Calculated properties

crystal; symmetry; functional; gravimetric heat capacity at constant volume (298 K) [J/g·K]
monoclinic Ba2YAg5S6; C2/m; DFT (r2SCAN); 0.303
tetragonal BaCdAsF; P4/nmm; DFT (r2SCAN); 0.278
anhydrite (CaSO4); -; DFT (r2SCAN); 0.722
gamma-Y2Si2O7; P2_1/c; DFT (r2SCAN); 0.541
claudetite (As2O3); -; r2SCAN+rVV10; 0.478
orthorhombic H2O; Cmc2_1; r2SCAN+rVV10; 1.67
rhombohedral SrTc2O8; R-3; DFT (r2SCAN); 0.493
rhombohedral CdZnTeSe; R3m; r2SCAN+rVV10; 0.250
Rb4La3CeSe8; R-3m; r2SCAN+rVV10; 0.254
orthorhombic MgFeF4; Cmmm; r2SCAN+U; 0.802
skutterudite Sn3Ir2Se3; -; DFT (r2SCAN); 0.194
MgO; Ibam; DFT (r2SCAN); 0.897
FrAuSiS3; C2/m; r2SCAN+rVV10; 0.242
AgSnF6; P-1; DFT (r2SCAN); 0.497
monoclinic MgCdTe2; Cm; r2SCAN+rVV10; 0.244
tetragonal NaEuCu2F8; I422; DFT (r2SCAN); 0.570
monoclinic NbVO4; P2/c; r2SCAN+U; 0.536
orthorhombic MgSeO4; Cmcm; DFT (r2SCAN); 0.633
BZT (Ba3ZnTa2O9); -; DFT (r2SCAN); 0.312
Ba7Cr(BO3)6; P-1; r2SCAN+U; 0.406
alpha-Zr2N2S; -; DFT (r2SCAN); 0.401
rhombohedral HfP2S6; R3; r2SCAN+rVV10; 0.436
monoclinic CsTi2Cl7; P2_1/m; r2SCAN+U+rVV10; 0.485
O3-NaRhO2; -; DFT (r2SCAN); 0.489